Simulation summary

compound & symmetry & functional & formation energy [eV per atom] \\
\hline
ThNi$_2$B$_2$ & I4/mmm & r2SCAN & -0.42 \\